a mean-field microkinetic model on rev-vdW-DF2 (worse than guessing on published processes) run on thermal ALD of HfSi on Si-terminated HfSi(210) (axes b < c < a) from HfCl4, then SiH4, then H2, doses: 10 Pa for 2 s then 100 Pa for 10 s then 100 Pa for 10 s, with 5 s purges (remark: this model missed its lab check; some by-products' volatility is assumed; no growth of HfSi; that may be false, as this functional puts deposition too far uphill) finished: net GPC (Hf, 400 °C) = 0.00 atoms/nm², net GPC (Si, 400 °C) = 0.0063 atoms/nm²